Simulation summary

Cl atom transfer from adsorbed SiClI to the Si-terminated (112) surface of tetragonal WSi2, leaving SiI* / r2SCAN+rVV10//rev-vdW-DF2 (remark: not checked against measurements) / ΔE of reaction with adsorbates at infinite separation -0.37 eV
bare Ru(0001), reaction benzotriazole → C6H4N3* + H* (by N-H scission), 1.01 nm² cell / rev-vdW-DF2//r2SCAN+rVV10 (remark: not checked against measurements) / reaction energy to the adsorbed products relative to the separated reactants (annealed surface) -3.25 eV
the reaction Rh(acac)(cod)* → Rh(cod)* + acac* on Rh(111) precovered with 10.2 H per nm², 1.57 nm² cell, acac: acetylacetonate, cod: 1,5-cyclooctadiene / RPBE//rev-vdW-DF2 (remark: any barrier to entering the layer is left out; DFT didn't follow the whole path) / ETS − E(gas-phase reactant) 1.26 eV
gas-phase dissociative electron attachment e⁻ + Ge(SiMe3)Cl3 → Ge(SiMe3)Cl2 + Cl⁻ / PBE0-D3(BJ)//ωB97X-D3(BJ) (remark: not checked against measurements) / thermodynamic threshold (T = 0 K) 0.34 eV
model native oxide of Cu: Cu2O(100), bridging OH coverage 5.6 per nm², reaction OH* + EtOH → OEt* + H2O (EtOH = ethanol), 10 Pa gas pressure, 1.43 nm² cell / transition-state theory on r2SCAN+rVV10 (remark: this method missed its lab check on sticking probabilities; a lower path may exist) / activation energy of the reaction from the adsorbed state, from the local Arrhenius slope at 250 °C 0.70 eV / log10 of the attempt frequency for reaction from the adsorbed state in s⁻¹ at 250 °C 12.1 / lg(k/s⁻¹) for the reaction starting from the adsorbed state, 250 °C 5.4 / log10 kr (reverse reaction, kr in s⁻¹) at 250 °C 6.0 / decadic logarithm of the reaction probability per incident molecule at 250 °C -4.7
rutile tin(IV) oxide (space group P4_2/mnm), Au_i center / r²SCAN (remark: the spin is unsure; a lower state may be missing) / number of unpaired electrons (q = +4) 1 / number of unpaired electrons (q = +3) 0.0 / number of unpaired electrons (q = +2) 1 / number of unpaired electrons (q = +1) 0.0 / local magnetic moment on the Au atom in charge state +4, within its PAW sphere 0.33 μ_B / local magnetic moment on the Au atom in charge state +2, within its PAW sphere 0.41 μ_B
Si3N4/GaN(1-100) interface, model's 14 N atoms bonded to three Ga and one Si in the GaN in a stack / PBEsol on HSE06 geometries (remark: atoms' shifts narrowly missed their lab check; one small model of the interface) / mean initial-state N 1s BE shift vs. the mean line inside the GaN 0.10 eV / minimum N 1s binding-energy shift in the initial-state approximation, referenced to the mean line inside the GaN -0.15 eV / maximum nitrogen 1s binding-energy shift neglecting final-state relaxation, relative to the GaN-interior mean 0.47 eV
magnesium monoxide (space group Fm-3m), V_O–V_O complex, charge +1, spin 1/2, about D2h symmetry / PBEsol on HSE06 geometries / net spin magnetization summed over all Mg sites 0.78 electrons / net spin magnetization summed over all O sites 0.22 electrons
alpha-quartz silicon(IV) oxide, Gd_Si center / HSE06 (remark: the carriers may be the host's own; a charge may not be stable; the host's gap may be too narrow; not checked against measurements; 4f levels left out) / (+3/+1) thermodynamic transition level above the valence band edge 0.41 eV / (+3/+1) thermodynamic transition level below the conduction band edge 7.41 eV
polycrystalline bcc W interconnect line with a 1 nm nonconducting liner, trench twice as deep as wide, 295 K, diffuse walls, grain length a third of the conductor's width / r2SCAN + a Boltzmann-Landauer line model (remark: not checked against measurements; some of the line model's inputs missed their lab checks) / interconnect line resistance per unit length, trench width 12 nm 2470 Ω/μm
an isolated pair of neutral N and Br atoms, lowest electronic state found, head-on collision, by centre-of-mass energy / scalar-relativistic ωB97M-V (remark: not checked against measurements) / apsis of the collision at 1000 eV 0.3987 angstrom / apsis of the collision at 3000 eV 0.2519 angstrom
Cl + K system (two neutral atoms in free space), lowest-lying state found, measured from the free-atom dissociation limit / scalar-relativistic r2SCAN (remark: not checked against measurements) / interatomic potential at 0.15 Å 11261.2 eV / interatomic potential at 0.2 Å 6467.0 eV / interatomic potential at 0.25 Å 4124.3 eV / interatomic potential at 0.3 Å 2841.3 eV / interatomic potential at 0.35 Å 1960.1 eV / interatomic potential at 0.4 Å 1390.0 eV